rhombohedral Ba₂BiSbO₆, antisite antimony on the bismuth sublattice, in the growth that favours it most by r2SCAN with HSE06 band edges → defect formation energy ΔH_D,q (q = +2, E_F = E_V) -2.46 eV, defect formation energy ΔH_D,q (q = +1, E_F = E_V) -0.54 eV, defect formation energy ΔH_D,q (q = 0, E_F = E_V) 0.67 eV, defect formation energy ΔH_D,q (q = -1, E_F = E_V) 3.75 eV, defect formation energy ΔH_D,q (q = -2, E_F = E_V) 6.08 eV